- gas-phase reaction HfCl4 + Si(OH)3(Si(OH)3) → Hf(Si(OH)3)Cl3 + SiCl(OH)3, second reactant: a molecular model of an oxygen vacancy, which is an Si-Si bond; surface modeled: silica: ωB97X-D3(BJ) internuclear separation of the reacting Hf–Cl bond in the first reactant 2.31 angstrom, first-reactant Mayer bond order for the Hf–Cl bond that undergoes reaction 1.17, Hirshfeld charge q_Hf in reactant 1 0.66 e, Si–Si distance of the second reactant's reacting bond 2.32 angstrom, MBO of the reacting Si–Si bond in reactant 2 0.88, net atomic charge of the reacting Si in reactant 2 by Hirshfeld partitioning 0.42 e